{"compound": "NiS₂", "system": "Ir_Ni in a sheet, 1 out of 8", "method": "TASK", "work function [eV]": 5.21}
{"compound": "NpAsS", "space_group": "P4/nmm", "system": "(100) surface, 9.5 Å film", "method": "PBEsol+D3(BJ)", "work function [eV]": 3.85}
{"compound": "PtAgCu₅Al", "space_group": "R3m", "system": "(112̄0) surface, t_film = 6.2 Å", "method": "PBEsol", "work function [eV]": 4.83}
{"compound": "Ti₂VIr₃", "space_group": "P4/mmm", "system": "(1 1 0) surface, t_film = 8.0 Å", "method": "PBEsol", "work function [eV]": 4.50}
{"compound": "NbNiAs", "system": "(100)-cut slab, roughly 9 Å in thickness, outermost As sites occupied by P", "method": "LDA", "work function [eV]": 4.79}
{"compound": "W₂STe₃", "space_group": "Pm", "system": "2D form, 2 monolayers", "method": "r2SCAN+rVV10", "remark": "doubtful", "work function [eV]": 4.42}
{"compound": "TbIr₂B₂", "space_group": "Fddd", "system": "(1 0 0) surface, t_film = 4.4 Å", "method": "PBEsol", "work function [eV]": 4.34}
{"compound": "V₂WFe", "space_group": "Fm3̄m", "system": "(1 1 0) surface, t_film = 4.2 Å", "method": "HSE06", "work function [eV]": 4.59}
{"compound": "NbSiSe", "space_group": "P4/nmm", "system": "2D form, 2 monolayers", "method": "r2SCAN+D3(BJ)", "remark": "doubtful", "work function [eV]": 4.61}
{"compound": "LiRaAgAs₂", "space_group": "I4̄m2", "system": "(1 0 0) surface, t_film = 9.2 Å", "method": "r²SCAN", "work function [eV]": 2.87}
{"compound": "TaRh2", "space_group": "Cmcm", "system": "(010) surface, 11.9 Å film", "method": "PBEsol", "work function [eV]": 4.74}
{"compound": "Sc₃Pd₂Zn₃", "space_group": "P6̄2m", "system": "(101̄0) surface, t_film = 6.0 Å", "method": "r2SCAN+D3(BJ)", "work function [eV]": 3.46}